{"compound": "Ru self-diffusion along the coincidence interface of Ru(0001) with bcc Ta(110)", "system": "matched at 6:5 surface cells, rotated by 19.5°, Ta strained by 0.2% and -1.8%", "method": "RPBE", "remark": "the same calculation in r2SCAN missed its lab check; an idealized interface; metastable, as the host can rebuild around the defect", "energy of formation of a Ru vacancy [eV]": 1.86}